We ran RPBE//rev-vdW-DF2 on the CNC(CH3)NC + O → CNC(CH2)NC + OH reaction with all species adsorbed on Ni(111) (remark: not checked against measurements) and found that its reaction energy (each species adsorbed separately) is 0.94 eV. When an excess Ag atom in non-crystalline Ga2O3 (mean over cells' lowest sites) is calculated with PBEsol on r2SCAN geometries (remark: not checked against measurements; a learned potential made the glass), the transition level above valence band (+2/+1) is 0.28 eV. When an O atom (of a hydroxyl; neighbours Ga at 1.96 Å (which has 3 O), Zn at 2.01 Å (5 O), Zn at 2.20 Å (4 O); H at 1.000 Å; 1.0 Å from the defect) at an O vacancy holding two H (charge +2; as one H on metal and a hydroxyl; the missing O was bonded to 2 Ga and 2 Zn; nearest metals Zn at 1.5 Å, Ga at 1.9 Å, Zn at 2.2 Å, Ga at 2.3 Å and Ga at 3.3 Å) in amorphous multicomponent oxide with In, Ga and Zn cations in a mole ratio of 1:3:2 is calculated with r2SCAN (remark: not checked against measurements; a learned potential made the glass; without the cell's charged background, about 0.2 eV higher per unit of positive charge; with the core hole its sign may differ), the initial-state O 1s binding-energy shift (relative to its element's mean in the defect-free film) is 1.20 eV and the initial-state O 1s binding-energy shift (relative to the same atom without the defect) is 0.90 eV. When Cr migration by the vacancy mechanism in Nb2N in P-31m (on Nb's site, paired with a vacancy of Nb) is calculated with r2SCAN (remark: not checked against measurements; activation energies built on it missed their lab check), the migration barrier (within the (001) plane) is 2.80 eV, the upper bound on the migration barrier (in all three dimensions) is 3.52 eV and the top of the highest hop in which the guest moves (above the lowest guest-vacancy pair) is 2.61 eV. We ran PBEsol on r2SCAN+rVV10 geometries on a polar Pca2_1 ZrO2(001) slab between the (110) faces of two tungsten electrodes shorted together (8 cation planes thick, bcc W strained to fit the film, abrupt single-domain model, polarization counted from cubic fluorite, with 1 O added for each outermost cation at its top interface) (remark: not checked against measurements; such voltages were far off in lab checks, mostly with the wrong sign) and found that its built-in voltage (top electron barrier minus bottom, at zero displacement field) is -0.13 V. We ran rev-vdW-DF2 on the surface reaction Si2H6_ad → SiH3SiH2_ad + H_ad on Si-terminated Mo3Si(110) in the presence of 17.0 coadsorbed O per nm² (1.35 nm² cell) (remark: the layer has a lower arrangement that the search missed; the barrier may be too high, as the path starts above the reactants' lowest state; the surface itself rearranges; counts from the reactant's rearranged layer; the top may be too high, as its layer is in a higher form than the reactant's; the search may have missed a lower arrangement of the layer; may include a further rebuilding of the surface) and found that its Si-H distance in the transition state (breaking bond) is 2.95 Å, its magnitude of the transition state's imaginary frequency (rigid slab) is 627 cm-1, its net Bader charge on the adsorbate in the transition state is -0.08 e and its zero-point correction to the forward barrier is -0.06 eV. When a complex of added H and an O dangling bond (two Hf nearest neighbors) in the vicinity of the a-HfO2/single-layer MoS2 interface (1.2 Å into the amorphous HfO2 from interface 1) is calculated with HSE06+D3(BJ) (remark: one site in one model; a lower structure may be missing; not checked against measurements), the binding energy (positive if bound) relative to interstitial H 5.4 Å into the amorphous HfO2 (Fermi level at the VBM of monolayer MoS2) is -0.19 eV, the binding energy (positive if bound) relative to interstitial H 5.4 Å into the amorphous HfO2 (Fermi level at mid-gap of monolayer MoS2) is 0.39 eV and the binding energy (positive if bound) relative to interstitial H 5.4 Å into the amorphous HfO2 (Fermi level at the CBM of monolayer MoS2) is 0.39 eV. We ran transition-state theory on r2SCAN+rVV10 on a single zinc adatom at the B-type step edge, with its triangular microfacet, on aluminum (111) (remark: this method missed its lab check on barriers; the prefactor is assumed, and may be tenfold off; only a scale, as the barrier is under 3 kT) and found that its rate per path of descending the step by exchange (25 °C) is 1e+12 s⁻¹, its rate per path of descending the step by exchange (100 °C) is 1.1e+12 s⁻¹, its rate per path of descending the step by exchange (250 °C) is 1.3e+12 s⁻¹ and its rate per path of descending the step by exchange (400 °C) is 1.4e+12 s⁻¹. We ran r2SCAN+rVV10//rev-vdW-DF2 on atomic H adsorbed on Si-terminated TaSi2(10-12) precovered with 6.5 I per nm² (1.53 nm² cell) (remark: the same calculation in rev-vdW-DF2 missed its lab check on clean surfaces; the surface itself rearranges; the search may have missed a lower arrangement of the layer) and found that its formation energy (against H2(g)) is -0.02 eV and its change in adsorption energy from the clean surface (positive if weaker) is 0.44 eV. When Sc on Hf's site in HfO2 in Pca21 (net spin 1 μB at charge 0 and 0 μB at charge -1) is calculated with r2SCAN (remark: the same atoms are lower as another defect; such energies were too low in their lab check), the vertical emission energy if radiative (electron capture at charge 0) is 3.92 eV and the vertical photoionization energy (hole release from charge 0) is 1.02 eV. When Zn on Al's site near the interface of amorphous Al2O3 on amorphous InGa3Zn2O8 (5.2 Å into the amorphous Al2O3 from interface 1, at a site bonded to 6 O) is calculated with HISS (remark: one site in one model; shallow levels aren't counted), the stable charge with the Fermi level at the VBM of amorphous InGa3Zn2O8 is 0.00 e and the stable charge with the Fermi level at the CBM of amorphous InGa3Zn2O8 is -1 e. We ran HSE06 on the Ga–Ga complex (GaSn–GaSn) in tetragonal rutile SnO2 (in its lowest form at each charge) (remark: the pair may not be bound; not checked against measurements) and found that its transition level above valence band (-1/-2) is 1.43 eV, its pressure coefficient of the transition level's height above the valence band (-1/-2) is 0 meV/GPa and its pressure coefficient of the transition level's depth below the conduction band (-1/-2) is 55 meV/GPa. We ran RPBE on rescaled r2SCAN geometries on O migration by the interstitial mechanism in W2C in P-31m (remark: not checked against measurements) and found that its migration barrier for diffusion in three dimensions (without zero-point energy) is 1.85 eV and its migration barrier for diffusion in three dimensions (with zero-point energy from r2SCAN) is 1.84 eV. When the reaction Rh(C2H4)2(Cp)* → Rh(cyclo[CCHCHCHCH])(C2H4)2* + H* on Rh(211) precovered with 7.9 O per nm² (1.78 nm² cell) is calculated with harmonic transition-state theory on optB88-vdW//rev-vdW-DF2 (remark: the same calculation in rev-vdW-DF2 missed its lab check on clean surfaces' barriers; the barrier may be too high, as the path starts above the reactants' lowest state; may be too fast, as any rise to the separated fragments isn't counted), the log10 of the reaction probability per collision from the gas (300 °C, if the layer doesn't block it) is -6.4. We ran LAK on r2SCAN geometries on an O atom (bonded to 3 In and 1 Ga; 3.55 Å from the defect) at an O vacancy with two H 2.1 and 4.1 Å away (charge +2; as one H on metal and a hydroxyl; the missing O was bonded to 1 In and 2 Ga; the metals nearest to the vacant site are Ga at 2.4 Å, In at 2.5 Å, Ga at 2.6 Å, In at 3.2 Å and In at 3.3 Å) in amorphous multicomponent oxide with In, Ga and Zn cations in a mole ratio of 3:2:1 (remark: such values missed their lab check; a learned potential made the glass) and found that its quadrupole coupling C_Q of ¹⁷O is 2.80 MHz. When the ligand transfer F* + CF3COOH → CF3COO* + HF, which hands CF3COO to a top Li atom (originally bonded to 5 F) on (100) LiF (1.18 nm² cell) is calculated with r2SCAN+rVV10 (remark: not checked against measurements), the adsorption energy before reaction (negative if bound) is -0.72 eV. When the etch step (*O)2GeF2 + HF(g) + H2O(g) → (*O)GeF3 + *OH + H2O(g) (HF breaking the Ge-O back bond, with H2O as the proton's relay; once the site has reacted with 1 HF; Ge in place of the reacting Si atom) on hydroxylated (101) face of α-cristobalite (SiO2) bearing 4.9 Q³ silanols per nm² (1.63 nm² cell) is calculated with HSE06-D3(BJ)//r2SCAN+rVV10 with a CCSD(T) cluster correction (remark: not checked against measurements), the co-adsorption energy of both molecules before reaction (negative if bound) is -1.30 eV, the reaction energy (from the separated reactants to the separated products) is -0.19 eV, the reaction energy (from the separated reactants to the adsorbed products, before desorption) is -0.74 eV and the desorption energy of the gaseous product is 0.55 eV. We ran harmonic transition-state theory on rev-vdW-DF2 on the reaction Al(CH3)2Cl* → Al(CH3)Cl* + CH3* on Al/Cu-terminated η2-CuAl(001) (axes b < c < a) (remark: this method missed its lab check on barriers) and found that its log10 of the forward rate constant in s⁻¹ (200 °C) is 7.1, its log10 of the forward rate constant in s⁻¹ (300 °C) is 8.1, its log10 of the forward rate constant in s⁻¹ (400 °C) is 8.8, its log10 of the backward rate constant in s⁻¹ (300 °C, per site at unit coverages) is 6.1 and its log10 of the reaction probability per collision from the gas (300 °C) is 0.0. When the reaction Mo(CH2CHCH2)Cp(CO)2* → Mo(CH2CHCH2)Cp(CO)* + CO* on Mo(110) precovered with 9.1 NH per nm² (1.75 nm² cell) is calculated with optB88-vdW//rev-vdW-DF2 (remark: the same calculation in rev-vdW-DF2 missed its lab check on clean surfaces' barriers; the layer has a lower arrangement that the search missed), the activation barrier from the adsorbed reactant is 1.09 eV, the energy of the transition state relative to the gas-phase reactant is -1.61 eV and the energy of the transition state less that on the clean surface, both relative to the gas is 2.90 eV. We ran r2SCAN+rVV10 on W substituting for Sb (WSb) in orthorhombic Sb2Se3 in Pnma, orthorhombic (on the 4c site with 5 Se neighbours at a mean 2.84 Å) (remark: the spin is unsure; this charge state isn't settled) and found that its local moment on the W atom (charge -1, in its PAW sphere) is 2.10 μB and its local moment on the W atom (charge -2, in its PAW sphere) is 2.18 μB. We ran DD-r2SCAN on N substituting for O (NO) in anatase TiO2 in I41/amd, tetragonal (net spin 1 μB at charge +2 and 0 μB at charge +1, in a metastable form at charge +1) (remark: one charge is never the lowest (negative U); it has rearranged away from the named sites) and found that its mass-weighted displacement ΔQ between the charge states (+2/+1) is 4.35 amu^½ Å and its largest displacement of an atom between the charge states (+2/+1) is 0.66 Å. When intact adsorbed aniline on Ta2O5 (amorphous, 4.7 surface OH per nm²) (coverage 0.79 per nm²) is calculated with r2SCAN on r2SCAN+rVV10 geometries (remark: one small patch, and a learned potential made the glass; the surface is metastable, as it has a lower form), the shift of the vacuum level by the adsorbate (relative to the adsorbate-free surface) is -0.12 eV. When a Ni interstitial defect (Ni_i) in α-Al2O3 (charge +2, spin 1, about S6 symmetry, nucleus: Ni with 6 O at 1.97 Å and 2 Al at 2.24 Å, part of the defect and with the most spin) is calculated with DD-PBE0 on HSE06 geometries, the net spin on the atom (in its Voronoi cell) is 1.662 electrons. We ran rev-vdW-DF2 on the reaction Ir(MeCp)(chd)* → Ir(chd)* + (MeCp)* on Ir(111) precovered with 5.6 CO per nm² (1.61 nm² cell, chd: 1,3-cyclohexadiene) (remark: this method missed its lab check on clean surfaces' barriers; DFT didn't follow the whole path) and found that its reverse activation barrier from the separately adsorbed products is 3.49 eV. We ran PBEsol on r2SCAN geometries on vacancy-assisted Be migration in tetragonal WSi2 in I4/mmm, tetragonal (on Si's site, paired with a vacancy of Si) (remark: not checked against measurements; may not be converged with the cell's size) and found that its solute-vacancy binding energy (positive if they attract) is -0.35 eV. When the reaction YI* + F* + SiI4(g) → YI2* + SiFI3(g) at a top Y atom (originally bonded to 3 O and 3 F) on fluorinated bixbyite Y2O3(111), with 3.1 F per nm² (1.94 nm² cell) is calculated with ωB97M-V//r2SCAN+rVV10 (remark: not checked against measurements; a state may be metastable), the reaction energy of the ligand's uptake is -0.34 eV. We ran PBEsol on Cl diffusion along the Σ17 (410)[001] symmetric tilt grain boundary in fcc Cu (remark: the same calculation in r2SCAN missed its lab check; may depend on the cell's width) and found that its migration barrier of the Cl interstitial or interstitialcy (along [001]) is 0.76 eV. When Al on Si's site next to vanadium (V, which isn't a vacancy) on Si's site in 4H-SiC in P63mc (4H polytype, charge -1, spin 1/2, on the hexagonal site of Si and the quasi-cubic site of Si, about Cs symmetry, nucleus: Si with 4 C at 1.84 to 1.90 Å, 3.11 Å from the atom with the most spin, mean of 2 alike) is calculated with r2SCAN on HSE06 geometries, the net spin on the atom (in its Voronoi cell) is 0.009 electrons. We ran r2SCAN+rVV10 on a rearranged form of bare C54-TiSi2(001), after adsorbing 7.7 I per nm² (1.57 nm² cell) (remark: a rebuilt layer, which a real surface needn't reach) and found that its work function is 5.10 eV and its change in work function from the unmodified surface is 0.60 eV. When the clean InP(110) surface after uptake of 2.7 N atoms/nm² (1.47 nm² cell) is calculated with r2SCAN+rVV10 (remark: a rebuilt layer, which a real surface needn't reach), the mean Bader charge before the modification (lifted surface In bonded to 1 N of the added atoms) is 0.87 e and the mean Bader charge after the modification (lifted surface In bonded to 1 N of the added atoms) is 0.68 e. When the aqueous oxidation of the Si-As bond of SiH2(OH)-AsH2 (a cluster model of arsenic-doped silicon) by H2O2 with HCl (3 further explicit waters, etchant at 1 mol/L, its parts already together, an alternative to the lowest path found, multistep oxidation) is calculated with LC-ωPBE-D3(BJ)/SMD//B3LYP-D4 (remark: this method missed its lab check), the Gibbs energy barrier at 25 °C (largest rise from the reactants or any minimum reached first) is 104.9 kJ/mol. We ran DD-r2SCAN on the B–Si complex (B_Si–Si_i) in diamond cubic Si (net spin 1 μB at charge 0 and 0 μB at charge -1) (remark: one charge is never the lowest (negative U)) and found that its transition level above valence band (0/-1) is 0.81 eV and its transition level below conduction band (0/-1) is 0.34 eV.